Relaxed structures from a DFT study of interstitial Si near the interface of SiO2 on Si3N4

They can include metastable forms and reference structures, such as a clean host or a free molecule. Learned potentials proposed many of the starting structures, and made any amorphous part.

A periodic cell (H11N81O75Si98), relaxed in HSE06:
265
Lattice="11.3 0 0 0 11.3 0 0.0291 0.0511 25.4063" pbc="T T T"
O 6.306 10.141 0.133
Si 6.867 8.621 0.239
N 1.79 6.47 0.334
Si 3.217 9.723 0.297
O 10.487 10.589 0.333
O 9.009 5.901 0.354
N 10.719 7.87 0.43
Si 9.631 2.254 0.697
O 5 5.918 0.782
N 4.192 8.363 0.81
O 11.077 2.957 0.945
N 1.674 9.266 0.86
Si 1.146 2.032 1.054
Si 6.133 4.796 1.072
N 3.779 11.142 1.07
N 8.293 3.095 1.287
Si 3.481 3.833 1.312
Si 5.509 10.907 1.273
Si 10.011 6.615 1.403
N 6.267 1.035 1.612
O 2.555 2.544 1.663
N 5.09 3.513 1.711
N 9.265 0.879 1.845
N 6.628 7.962 1.827
Si 10.619 11.131 1.887
N 11.206 5.509 1.996
Si 1.525 6.134 1.956
Si 7.77 1.597 2.073
N 0.668 0.894 2.213
N 2.716 4.963 2.322
N 7.114 5.28 2.422
Si 5.033 8.415 2.371
Si 1.302 9.191 2.555
Si 5.515 2.157 2.709
Si 8.035 3.891 2.798
N 5.2 10.057 2.79
Si 7.399 6.919 2.946
N 9.153 7.101 2.894
H 10.273 9.056 2.938
N 10.985 9.774 2.856
Si 3.751 11.021 2.861
N 1.476 7.544 3.063
N 7.069 2.547 3.404
Si 10.979 4.615 3.446
H 3.627 6.888 3.471
N 2.376 10.189 3.48
N 4.298 1.267 3.611
N 0.878 3.424 3.731
N 9.492 3.84 3.729
N 4.412 7.482 3.688
Si 0.704 1.695 3.825
Si 2.381 4.239 3.833
H 9.703 1.771 4.11
N 10.486 1.268 4.491
Si 9.659 6.709 4.532
N 11.166 5.99 4.633
N 6.834 7.355 4.574
N 2.427 5.669 4.71
Si 1.345 6.914 4.707
N 1.955 1.13 4.888
N 3.424 3.518 4.983
Si 3.513 1.854 5.082
N 8.456 5.542 5.124
Si 1.903 10.702 5.076
H 7.395 2.479 5.181
Si 5.254 7.188 5.154
Si 9.04 4.002 5.449
N 0.37 10.378 5.715
Si 10.347 0.283 5.824
N 9.263 7.775 5.837
N 8.038 2.717 5.944
Si 3.307 4.982 5.944
Si 7.79 6.832 5.924
N 4.869 5.649 6.027
H 5.634 10.733 6.019
N 1.852 7.692 6.195
N 3.102 10.115 6.173
H 10.892 4.938 6.345
N 8.957 10.688 6.293
N 5.082 8.273 6.534
N 4.183 1.487 6.643
N 10.208 4.249 6.633
Si 3.368 8.502 6.761
Si 4.421 11.065 6.768
Si 9.303 9.075 6.889
N 2.26 5.163 7.334
N 10.827 0.803 7.361
Si 5.784 5.247 7.447
N 6.997 6.536 7.396
Si 0.416 10.588 7.434
Si 7.456 2.468 7.531
N 6.041 3.502 7.676
Si 1.819 6.779 7.716
N 7.696 9.152 7.718
Si 7.988 10.881 7.742
Si 6.331 8.126 7.85
N 6.781 0.841 7.891
Si 4.645 2.478 8.048
N 10.753 9.247 7.955
Si 10.283 3.731 8.222
N 1.695 0.115 8.297
N 0.629 3.111 8.265
N 3.186 7.65 8.279
N 4.392 10.619 8.441
Si 0.608 1.444 8.474
N 8.933 2.673 8.458
Si 1.96 4.077 8.604
N 3.292 3.14 8.842
N 4.907 5.536 8.867
N 0.533 6.87 8.894
Si 5.642 0.281 9.173
N 8.868 11.15 9.187
Si 0.208 8.513 9.284
Si 2.82 10.57 9.31
Si 4.313 7.023 9.433
N 5.643 8.128 9.473
Si 9.396 1.446 9.562
N 10.238 4.765 9.597
H 5.274 4.981 9.631
N 4.938 1.713 9.668
N 1.723 9.286 9.763
N 11.062 1.296 9.984
H 9.386 4.73 10.136
N 1.74 4.834 10.151
Si 0.243 5.689 10.19
N 6.452 10.628 10.293
Si 3.572 2.521 10.429
Si 8.022 11.189 10.669
N 8.401 1.597 10.94
N 10.92 8.717 10.91
Si 5.884 9.115 10.87
N 3.848 6.568 11.024
H 8.809 7.088 11.044
N 2.24 1.635 11.122
Si 2.962 5.106 11.327
Si 0.609 1.146 11.416
Si 1.226 9.173 11.394
Si 3.1 0.098 11.466
N 3.888 3.69 11.653
N 11.178 6.257 11.807
Si 9.988 7.556 11.785
N 4.489 9.146 11.925
O 7.064 8.769 11.961
N 1.342 10.796 12.114
N 8.697 10.793 12.22
Si 3.776 7.653 12.353
N 2.034 8.038 12.449
Si 9.02 1.207 12.463
N 10.71 1.643 12.609
O 2.236 5.426 12.752
Si 1.148 6.606 12.926
O 5.73 4.796 13.013
Si 7.433 9.991 13.022
N 6.11 11.131 13.029
Si 4.526 10.408 13.248
Si 4.595 3.638 13.26
N 9.664 8.139 13.35
O 5.396 2.294 13.601
H 10.35 8.827 13.646
O 8.034 1.721 13.654
N 4.628 7.058 13.79
Si 1.537 10.675 13.894
Si 6.511 1.204 13.952
Si 6.027 6.042 13.985
O 7.448 6.853 13.968
Si 0.044 1.939 14.149
O 1.194 3.056 14.138
O 3.103 10.83 14.089
O 0.817 6.787 14.513
O 0.708 0.534 14.588
O 3.583 3.785 14.58
Si 8.458 8.01 14.552
O 0.896 9.359 14.557
N 7.686 9.54 14.666
N 5.012 9.581 14.801
O 10.243 2.311 15.241
Si 4.496 8.044 15.212
Si 2.231 3.298 15.375
O 6.189 5.257 15.399
Si 1.367 8.045 15.396
O 6.431 0.603 15.469
O 2.946 7.973 15.635
Si 6.353 10.255 15.601
O 9.159 7.801 15.991
O 2.387 1.86 16.172
O 1.473 4.346 16.416
O 5.457 7.451 16.408
Si 10.239 2.017 16.828
Si 6.251 6.074 16.782
O 10.412 5.749 16.859
O 0.792 8.189 16.891
O 0.08 0.961 17.233
O 8.751 1.559 17.172
O 6.217 10.012 17.216
Si 1.687 0.885 17.323
Si 9.27 6.82 17.267
Si 0.184 4.665 17.404
O 7.745 6.253 17.392
O 1.944 10.555 17.419
O 10.598 3.347 17.635
O 5.439 5.171 17.805
Si 1.217 9.233 18.075
O 4.696 2.8 18.368
Si 7.973 1.813 18.554
O 7.285 3.281 18.58
Si 5.857 10.788 18.594
O 4.39 0.16 18.725
O 6.827 0.74 18.733
O 2.278 1.561 18.67
Si 5.804 3.924 18.745
O 9.684 7.513 18.686
O 11.11 9.699 18.735
O 0.622 5.137 18.872
Si 3.835 1.638 19.099
O 2.111 8.396 19.168
Si 9.994 8.856 19.555
O 9.049 1.51 19.712
O 8.576 9.587 19.78
O 6.05 9.847 19.907
O 5.745 4.601 20.204
O 3.843 6.564 20.213
Si 0.74 4.982 20.475
Si 2.511 7.473 20.462
O 3.898 2.098 20.646
O 1.83 3.809 20.698
Si 7.372 9.847 20.847
O 1.32 6.445 20.915
Si 4.835 5.602 21.087
O 10.618 8.762 21.06
Si 8.965 0.997 21.242
O 10.654 4.551 21.26
Si 3.117 3.233 21.487
O 7.667 11.326 21.495
O 10.237 0.075 21.616
O 2.868 8.467 21.702
O 8.955 2.416 22.028
O 3.973 4.532 21.952
O 5.786 6.522 21.987
O 7.253 8.709 21.996
Si 10.84 9.973 22.144
Si 10.039 3.562 22.436
O 1.117 10.277 22.38
O 2.643 2.452 22.794
Si 6.804 7.404 22.868
O 11.276 2.693 22.98
Si 2.183 9.206 22.954
O 8.088 6.495 23.272
O 10.129 9.473 23.502
Si 1.397 2.941 23.665
O 9.33 4.342 23.669
O 1.45 4.618 23.738
O 1.27 8.144 23.779
O 3.674 6.545 24.003
O 3.222 9.814 24.053
Si 8.333 5.369 24.424
N 6.109 7.785 24.389
Si 2.537 5.502 24.57
H 9.542 1.815 24.734
O 1.484 1.894 24.9
O 6.927 4.766 25.01
Si 4.704 7.162 25.13
Si 9.955 9.27 25.089
O 3.352 4.236 25.172
Si 1.071 7.988 25.37
O 8.44 8.878 25.354

A periodic cell (H11N81O75Si98, charge -1, net moment 1 μB), relaxed in HSE06:
265
Lattice="11.3 0 0 0 11.3 0 0.0291 0.0511 25.4063" pbc="T T T"
O 6.329 10.138 0.111
Si 6.89 8.618 0.225
N 1.821 6.476 0.322
Si 3.242 9.727 0.286
O 10.513 10.586 0.324
O 9.021 5.917 0.351
N 10.746 7.868 0.423
Si 9.667 2.254 0.688
O 5.019 5.919 0.775
N 4.218 8.367 0.792
O 11.116 2.953 0.928
N 1.703 9.269 0.857
Si 1.181 2.024 1.046
Si 6.154 4.799 1.071
N 3.809 11.144 1.056
N 8.334 3.101 1.274
Si 3.51 3.834 1.295
Si 5.54 10.912 1.255
Si 10.037 6.615 1.399
N 6.305 1.038 1.584
O 2.591 2.542 1.644
N 5.118 3.512 1.693
N 9.299 0.88 1.828
N 6.653 7.96 1.809
Si 1.554 6.138 1.945
Si 10.651 11.13 1.881
N 11.237 5.509 1.974
Si 7.806 1.602 2.057
N 0.707 0.884 2.197
N 2.744 4.965 2.3
N 7.139 5.28 2.413
Si 5.061 8.419 2.355
Si 1.338 9.194 2.558
Si 5.549 2.155 2.688
Si 8.069 3.895 2.79
N 11.018 9.772 2.844
N 5.237 10.06 2.768
Si 7.423 6.921 2.936
N 9.178 7.096 2.882
Si 3.784 11.021 2.851
H 10.306 9.06 2.955
N 1.505 7.542 3.053
N 7.101 2.547 3.384
Si 11.019 4.611 3.425
H 3.651 6.901 3.461
N 2.417 10.186 3.484
N 4.336 1.265 3.578
N 0.915 3.418 3.702
N 9.531 3.847 3.708
N 4.435 7.499 3.668
Si 0.745 1.69 3.815
Si 2.417 4.236 3.811
H 9.764 1.832 4.122
N 10.523 1.266 4.461
Si 9.688 6.693 4.518
N 11.197 5.98 4.609
N 6.859 7.36 4.555
N 2.447 5.656 4.694
Si 1.374 6.905 4.701
N 2.005 1.136 4.864
N 3.484 3.524 4.934
Si 3.563 1.862 5.049
H 7.524 2.42 5.144
N 8.481 5.529 5.119
Si 5.273 7.216 5.142
Si 1.933 10.712 5.084
Si 9.107 3.999 5.441
N 0.391 10.406 5.689
Si 10.361 0.301 5.811
N 9.3 7.765 5.805
N 8.179 2.652 5.898
Si 3.342 4.975 5.926
Si 7.822 6.841 5.9
N 4.88 5.69 5.992
H 5.591 10.697 6.128
N 1.886 7.666 6.185
N 3.097 10.126 6.212
N 8.997 10.658 6.247
H 10.954 4.937 6.365
N 5.094 8.293 6.522
N 4.236 1.522 6.594
N 10.273 4.239 6.629
Si 3.377 8.505 6.769
Si 4.381 11.106 6.837
Si 9.343 9.061 6.863
N 2.319 5.102 7.334
N 10.798 0.803 7.362
Si 5.837 5.283 7.383
N 7.029 6.572 7.364
Si 0.411 10.597 7.413
Si 7.527 2.46 7.469
N 6.144 3.572 7.454
N 6.854 0.819 7.746
Si 1.866 6.727 7.707
N 7.732 9.148 7.688
Si 8.041 10.875 7.7
Si 6.354 8.151 7.827
Si 4.779 2.567 7.935
N 10.784 9.228 7.913
Si 10.331 3.717 8.227
N 1.654 0.129 8.275
N 0.669 3.068 8.302
N 3.201 7.642 8.274
Si 0.544 1.411 8.549
N 8.954 2.685 8.466
N 4.337 10.797 8.539
Si 2.044 3.992 8.629
N 3.427 3.096 8.843
N 4.979 5.546 8.828
N 0.582 6.848 8.856
Si 5.732 0.378 9.108
Si 0.237 8.487 9.248
N 8.838 11.152 9.195
Si 4.339 7.015 9.409
N 5.634 8.164 9.436
Si 2.724 10.725 9.423
N 5.427 1.975 9.471
Si 9.351 1.457 9.604
N 10.259 4.788 9.565
H 5.374 5.008 9.591
N 1.691 9.353 9.829
N 10.995 1.257 10.049
N 1.781 4.828 10.118
H 9.459 4.657 10.165
Si 0.282 5.676 10.168
N 6.408 10.671 10.28
Si 4.044 2.483 10.382
Si 7.984 11.183 10.671
N 10.838 8.577 10.804
Si 5.822 9.159 10.83
N 8.311 1.59 10.951
N 3.862 6.562 10.994
H 8.741 6.92 11.085
Si 3.039 0.765 11.289
Si 2.982 5.077 11.299
Si 1.071 9.177 11.428
Si 0.324 0.966 11.621
N 3.953 3.711 11.618
Si 9.941 7.46 11.739
N 11.172 6.195 11.803
N 1.777 1.682 11.891
O 6.988 8.766 11.925
N 4.435 9.157 11.913
Si 3.717 7.645 12.312
N 0.672 10.588 12.267
N 8.562 10.812 12.261
N 1.984 8.022 12.432
Si 8.825 1.234 12.528
N 10.448 1.643 12.729
O 2.26 5.43 12.726
Si 1.133 6.581 12.915
Si 7.321 9.965 13.012
O 5.722 4.715 13.076
N 5.957 11.071 13.066
Si 4.507 3.622 13.274
N 9.604 8.158 13.276
Si 4.485 10.225 13.318
H 10.177 8.985 13.418
O 7.798 1.734 13.683
O 5.187 2.224 13.668
O 3.033 10.865 13.663
N 4.625 7.044 13.766
Si 1.42 10.688 13.794
O 7.451 6.793 13.925
Si 6.318 1.156 13.997
Si 6.016 6.006 13.977
Si 11.267 1.943 14.165
O 0.999 3.173 14.274
O 0.77 6.789 14.499
Si 8.424 7.985 14.502
O 0.751 0.59 14.612
O 3.478 3.824 14.576
O 1.078 9.398 14.699
N 7.542 9.465 14.652
N 4.824 9.54 14.903
Si 4.432 7.935 15.238
O 10.147 2.226 15.285
Si 2.147 3.33 15.4
O 6.19 5.253 15.413
Si 1.365 8 15.423
O 6.288 0.531 15.507
Si 6.244 10.186 15.634
O 2.922 7.732 15.723
O 9.125 7.784 15.948
O 2.361 1.89 16.194
O 5.46 7.433 16.417
O 1.475 4.377 16.51
Si 6.252 6.06 16.793
Si 10.207 1.989 16.86
O 10.387 5.751 16.866
O 0.77 8.162 16.92
O 8.73 1.504 17.231
Si 9.254 6.833 17.246
Si 1.667 0.886 17.317
O 0.061 0.955 17.285
O 6.171 9.963 17.257
Si 0.146 4.664 17.432
O 7.737 6.256 17.413
O 1.941 10.554 17.424
O 10.558 3.342 17.643
O 5.438 5.156 17.815
Si 1.208 9.234 18.069
O 4.689 2.777 18.359
Si 7.948 1.786 18.594
O 7.268 3.257 18.603
Si 5.831 10.76 18.627
O 2.266 1.547 18.678
Si 5.789 3.904 18.748
O 9.659 7.548 18.66
O 11.109 9.716 18.74
O 4.37 0.139 18.759
O 6.804 0.71 18.776
O 0.542 5.15 18.911
Si 3.819 1.627 19.098
O 2.101 8.403 19.177
Si 9.985 8.874 19.541
O 9.02 1.514 19.762
O 8.572 9.614 19.784
O 6.037 9.828 19.946
O 5.725 4.58 20.209
O 3.843 6.565 20.207
Si 0.722 4.989 20.498
Si 2.509 7.476 20.46
O 3.894 2.11 20.639
O 1.817 3.814 20.7
O 1.325 6.446 20.932
Si 7.374 9.843 20.863
O 10.607 8.762 21.05
Si 4.829 5.602 21.082
Si 8.956 0.989 21.283
O 10.648 4.553 21.302
Si 3.111 3.242 21.478
O 7.662 11.312 21.538
O 10.237 0.072 21.634
O 2.885 8.466 21.699
O 3.958 4.543 21.953
O 5.797 6.515 21.974
O 7.282 8.689 21.997
O 8.955 2.404 22.078
Si 10.847 9.965 22.137
O 1.125 10.27 22.361
Si 10.048 3.549 22.466
O 2.654 2.451 22.786
Si 6.822 7.384 22.86
Si 2.198 9.21 22.946
O 11.293 2.679 22.988
O 8.102 6.467 23.258
O 10.15 9.459 23.498
Si 1.415 2.934 23.668
O 9.356 4.329 23.706
O 1.463 4.612 23.742
O 1.29 8.15 23.776
O 3.696 6.544 23.991
O 3.236 9.825 24.04
Si 8.35 5.364 24.431
N 6.133 7.774 24.378
Si 2.559 5.501 24.561
H 9.577 1.811 24.726
O 1.517 1.878 24.891
O 6.942 4.763 25.007
Si 4.725 7.161 25.121
Si 9.98 9.266 25.087
O 3.381 4.235 25.153
O 8.463 8.876 25.343
Si 1.098 7.993 25.368

A periodic cell (H11N81O75Si98, charge -2), relaxed in HSE06:
265
Lattice="11.3 0 0 0 11.3 0 0.0291 0.0511 25.4063" pbc="T T T"
O 6.34 10.136 0.11
Si 6.899 8.615 0.224
O 9.031 5.921 0.347
N 1.831 6.475 0.327
Si 3.25 9.726 0.288
O 10.524 10.582 0.33
N 10.754 7.867 0.423
Si 9.681 2.251 0.693
O 5.031 5.918 0.774
N 4.229 8.366 0.791
O 11.131 2.95 0.928
N 1.714 9.266 0.865
Si 1.195 2.02 1.047
Si 6.167 4.799 1.072
N 3.822 11.141 1.057
N 8.347 3.099 1.274
Si 3.522 3.832 1.296
Si 5.552 10.909 1.256
Si 10.048 6.614 1.401
N 6.318 1.036 1.581
O 2.608 2.536 1.639
N 5.132 3.51 1.691
N 9.312 0.878 1.834
N 6.666 7.954 1.806
Si 10.665 11.127 1.888
N 11.247 5.505 1.974
Si 1.566 6.135 1.951
Si 7.818 1.601 2.059
N 0.722 0.88 2.198
N 2.754 4.959 2.301
N 7.154 5.279 2.411
Si 5.075 8.414 2.358
Si 1.355 9.189 2.569
Si 5.561 2.153 2.688
Si 8.084 3.893 2.793
N 11.034 9.768 2.85
N 5.252 10.055 2.766
Si 7.438 6.919 2.941
N 9.193 7.096 2.881
Si 3.801 11.018 2.857
H 10.322 9.058 2.968
N 1.522 7.537 3.06
N 7.112 2.547 3.381
Si 11.033 4.606 3.43
H 3.664 6.899 3.467
N 2.436 10.181 3.487
N 4.355 1.26 3.579
N 0.931 3.41 3.7
N 9.546 3.84 3.708
N 4.454 7.491 3.669
Si 0.763 1.682 3.824
Si 2.434 4.227 3.815
H 9.779 1.81 4.153
N 10.549 1.25 4.477
Si 9.706 6.692 4.52
N 11.214 5.976 4.605
N 6.875 7.362 4.554
N 2.464 5.644 4.699
Si 1.397 6.897 4.714
N 2.029 1.129 4.863
N 3.507 3.515 4.927
Si 3.587 1.854 5.062
N 8.495 5.531 5.106
Si 1.96 10.704 5.097
H 7.52 2.432 5.152
Si 5.291 7.211 5.15
Si 9.116 4.001 5.445
N 0.429 10.394 5.712
Si 10.404 0.284 5.836
N 9.321 7.761 5.805
N 8.178 2.664 5.9
Si 3.368 4.963 5.931
Si 7.84 6.84 5.902
N 4.905 5.679 5.99
H 5.601 10.703 6.108
N 1.916 7.648 6.195
N 3.12 10.116 6.218
N 9.03 10.652 6.254
H 10.956 4.95 6.373
N 5.117 8.286 6.525
N 4.25 1.517 6.606
N 10.281 4.244 6.629
Si 3.402 8.498 6.787
Si 4.402 11.098 6.849
Si 9.376 9.057 6.871
N 2.366 5.076 7.348
N 10.851 0.79 7.376
Si 5.851 5.268 7.395
N 7.047 6.556 7.362
Si 7.538 2.448 7.479
N 6.145 3.555 7.47
Si 0.464 10.59 7.45
N 6.879 0.807 7.742
Si 1.9 6.705 7.721
N 7.76 9.135 7.681
Si 8.068 10.865 7.709
Si 6.381 8.138 7.837
N 10.819 9.214 7.911
Si 4.781 2.547 7.978
Si 10.348 3.707 8.225
N 1.698 0.127 8.336
N 0.686 3.066 8.285
N 3.229 7.63 8.283
N 8.98 2.666 8.452
N 4.37 10.773 8.537
Si 0.582 1.412 8.574
Si 2.066 3.967 8.649
N 4.985 5.525 8.835
N 0.603 6.824 8.847
N 3.409 3.015 8.894
Si 5.758 0.358 9.108
N 8.88 11.137 9.19
Si 0.255 8.463 9.252
Si 4.362 7.004 9.429
N 5.672 8.133 9.434
N 5.444 1.95 9.49
Si 2.771 10.713 9.505
Si 9.386 1.444 9.602
N 10.269 4.782 9.558
H 5.363 4.969 9.593
N 1.69 9.339 9.843
N 11.027 1.276 10.061
N 1.798 4.816 10.121
H 9.495 4.609 10.182
Si 0.298 5.659 10.169
N 6.451 10.641 10.25
Si 4.044 2.399 10.444
Si 8.014 11.168 10.668
N 10.825 8.535 10.789
Si 5.835 9.146 10.832
N 8.33 1.583 10.927
N 3.862 6.563 11.004
H 8.736 6.874 11.09
Si 3.001 5.066 11.305
Si 1.042 9.168 11.436
Si 3.176 0.649 11.511
Si 0.377 0.969 11.637
N 3.962 3.693 11.623
Si 9.935 7.422 11.738
N 11.179 6.164 11.799
N 4.427 9.167 11.837
N 1.843 1.616 11.939
O 6.998 8.772 11.933
Si 3.709 7.694 12.301
N 0.597 10.571 12.259
N 8.588 10.81 12.255
N 1.958 8.012 12.432
Si 8.85 1.237 12.505
N 10.467 1.668 12.711
O 2.265 5.405 12.724
Si 1.141 6.556 12.915
Si 7.312 9.994 13.007
N 6.001 11.127 13.017
O 5.666 4.777 13.093
Si 4.321 10.484 13.104
Si 4.498 3.64 13.288
N 9.602 8.093 13.279
H 10.259 8.835 13.505
O 7.838 1.792 13.645
O 5.219 2.269 13.687
N 4.575 7.116 13.766
Si 1.238 10.601 13.84
O 2.826 10.531 13.888
Si 6.363 1.19 13.954
Si 5.941 6.072 13.995
O 7.396 6.821 13.957
Si 11.246 1.938 14.168
O 0.993 3.155 14.263
O 0.783 6.723 14.507
Si 8.405 7.999 14.493
O 3.461 3.821 14.594
N 7.577 9.499 14.641
O 0.643 0.555 14.655
O 0.674 9.325 14.689
N 4.861 9.673 14.805
Si 4.392 8.117 15.176
O 10.139 2.276 15.298
Si 2.123 3.325 15.396
O 6.084 5.323 15.438
Si 1.27 8.01 15.394
O 6.365 0.596 15.478
O 2.854 7.97 15.618
Si 6.251 10.251 15.567
O 9.122 7.788 15.94
O 2.33 1.88 16.186
O 5.342 7.524 16.412
O 1.425 4.365 16.508
Si 6.146 6.164 16.794
Si 10.19 1.994 16.862
O 10.301 5.723 16.89
O 0.765 8.097 16.942
O 8.713 1.508 17.234
Si 9.191 6.845 17.238
O 6.195 10.024 17.212
Si 1.639 0.869 17.298
O 0.033 0.951 17.298
Si 0.1 4.662 17.432
O 7.646 6.346 17.406
O 1.908 10.536 17.405
O 10.537 3.329 17.685
O 5.379 5.233 17.843
Si 1.197 9.205 18.051
O 4.654 2.817 18.337
Si 7.92 1.823 18.579
O 7.236 3.295 18.552
Si 5.83 10.789 18.58
O 4.363 0.159 18.716
O 2.246 1.533 18.661
Si 5.758 3.946 18.715
O 9.616 7.543 18.663
O 11.101 9.694 18.733
O 6.777 0.753 18.799
O 0.52 5.167 18.904
Si 3.802 1.64 19.061
O 2.098 8.406 19.183
Si 9.966 8.868 19.529
O 8.982 1.566 19.767
O 8.567 9.635 19.775
O 6.028 9.848 19.906
O 5.717 4.576 20.204
O 3.839 6.57 20.217
Si 0.711 4.994 20.485
Si 2.503 7.478 20.459
O 3.879 2.112 20.611
O 1.806 3.818 20.688
Si 7.354 9.855 20.836
O 1.32 6.445 20.933
O 10.584 8.761 21.046
Si 4.826 5.597 21.078
Si 8.936 0.998 21.271
O 10.643 4.551 21.3
Si 3.102 3.239 21.457
O 7.646 11.317 21.531
O 10.22 0.075 21.615
O 2.877 8.466 21.704
O 3.949 4.538 21.946
O 5.797 6.501 21.98
O 7.257 8.693 21.971
O 8.953 2.399 22.097
Si 10.831 9.969 22.123
O 1.112 10.269 22.356
Si 10.047 3.548 22.465
O 2.648 2.449 22.768
Si 6.82 7.389 22.848
Si 2.188 9.215 22.945
O 11.293 2.683 22.993
O 8.107 6.48 23.254
O 10.147 9.471 23.497
Si 1.42 2.934 23.664
O 9.36 4.338 23.702
O 1.47 4.61 23.747
O 1.288 8.154 23.782
O 3.703 6.543 23.992
O 3.229 9.83 24.041
Si 8.357 5.374 24.427
N 6.139 7.777 24.372
Si 2.567 5.5 24.564
H 9.59 1.807 24.731
O 1.529 1.879 24.889
O 6.952 4.767 25.005
Si 4.734 7.16 25.12
Si 9.989 9.266 25.085
O 3.393 4.235 25.154
O 8.472 8.874 25.342
Si 1.107 7.993 25.374
